Calculated properties

TiTl₂I₄Br₂ (#12) by r2SCAN+rVV10 => minimum Ti–Br interatomic distance 2.47 angstrom, minimum Ti–I interatomic distance 2.76 angstrom, minimum Tl–Br interatomic distance 3.39 angstrom
MgFe<sub>3</sub>Al<sub>9</sub> (No. 12) by r²SCAN => plasma energy 3.25 eV, v<sub>F</sub>,rms 3.94 ×10⁵ m/s, product of electrical resistivity ρ and carrier mean free path λ 22.0 ×10⁻¹⁶ Ω m², ω<sub>p</sub>,min 3.06 eV, highest plasma frequency ω<sub>p</sub> in any direction 3.42 eV, resistivity scaling figure of merit ρλ for the best axis 20.0 ×10⁻¹⁶ Ω m²
Ba3SrFe2O9 (P-3m1) by r2SCAN+U => Pugh's ductility index (B/G) 1.58, longitudinal sound velocity 5.48 km/s, transverse wave speed c<sub>T</sub> 3.21 km/s, Debye-averaged speed of sound 3.56 km/s, Debye temperature T<sub>D</sub> 440 K, minimum lattice thermal conductivity 1.1 W/mK
ScZrAuIn (No. 99) by r²SCAN => enthalpy of formation -0.58 eV/atom
Mg<sub>5</sub>Ga<sub>4</sub> (No. 12) by r²SCAN => optical reflectivity R at 450 nm 75 %, optical reflectivity R at 550 nm 69 %, optical reflectivity R at 633 nm 63 %, optical reflectivity R at 650 nm 63 %
Ti<sub>3</sub>O<sub>5</sub>(SeO<sub>3</sub>) (No. 1) by r2SCAN shifted to the HSE06 gap => refractive index at 589 nm for light polarized at 39° to a 2.07, RI at 589 nm (vibration direction 17° from b) 2.25, principal refractive index at 589 nm (axis inclined 32° to c) 2.28
AgNi<sub>2</sub>S<sub>4</sub> (No. 227) by r²SCAN => magnetic ordering (Curie) temperature 222 K, magnetic transition temperature (MFA) 251 K, Weiss constant θ 251 K, magnon bandwidth 351 meV
ScPt<sub>2</sub>In<sub>2</sub> (No. 59) by r²SCAN (remark: metallic, and in good metals electrons carry most of the heat) => electron thermal conductivity k<sub>e</sub> at 300 K (WF law) 29 W/mK, Pugh's ductility index (B/G) 3.19, longitudinal sound velocity 3.92 km/s, transverse wave speed c<sub>T</sub> 1.85 km/s, Debye-averaged speed of sound 2.08 km/s, Debye temperature T<sub>D</sub> 227 K, minimum lattice thermal conductivity 0.57 W/mK
Cu2GaCl6 (P-1) by r2SCAN+rVV10 => energy offset ΔE to the next same-spin valence band 0.14 eV
BaSrMgCl<sub>6</sub> (No. 163) by r2SCAN+rVV10 => n-type DOS effective mass 0.43 mₑ, 300 K effective density of conduction-band states N<sub>C</sub> 7.1e+18 per cm³, CB1–CB2 separation 0.72 eV, hole effective mass 5.9 mₑ, m*<sub>DOS</sub>,h 11 mₑ, effective density of states at the valence band edge at 300 K 9.6e+20 per cm³
Ca4RhAg2 (R-3m) by r²SCAN => plasma energy 3.26 eV, v<sub>F</sub>,rms 4.89 ×10⁵ m/s, product of electrical resistivity ρ and carrier mean free path λ 23.5 ×10⁻¹⁶ Ω m², ω<sub>p</sub>,min 3.23 eV, highest plasma frequency ω<sub>p</sub> in any direction 3.33 eV, resistivity scaling figure of merit ρλ for the best axis 22.7 ×10⁻¹⁶ Ω m²
Fe<sub>4</sub>Rh<sub>5</sub>Au (No. 123) by r²SCAN => optical reflectivity R at 450 nm 60 %, optical reflectivity R at 550 nm 60 %, optical reflectivity R at 633 nm 59 %, optical reflectivity R at 650 nm 59 %
SrCuS<sub>2</sub> (No. 63) by r²SCAN => minimum Cu–S interatomic distance 2.22 angstrom, minimum Sr–S interatomic distance 3.00 angstrom
ordered SrSe<sub>0.25</sub>S<sub>0.75</sub> (No. 123) by r2SCAN+rVV10 => enthalpy of formation -2.46 eV/atom
ordered CaPt<sub>2</sub>Sn<sub>0.5</sub>Ge<sub>1.5</sub> (No. 115) by r²SCAN => EFG V<sub>zz</sub> (Ca) 0.95 ×10²¹ V/m², quadrupole asymmetry parameter for calcium 0.21, absolute value of the nuclear quadrupole coupling constant of calcium 0.936 MHz, highest Ca NQR frequency 0.200 MHz, EFG V<sub>zz</sub> (Sn) -14.3 ×10²¹ V/m², quadrupole asymmetry parameter for tin 0.00
EuCu<sub>2</sub>Sb<sub>2</sub> (No. 129) by r²SCAN => average atomic basin volume of europium from Bader analysis 21.0 Å³, average atomic basin volume of copper from Bader analysis 16.0 Å³, average atomic basin volume of antimony from Bader analysis 28.1 Å³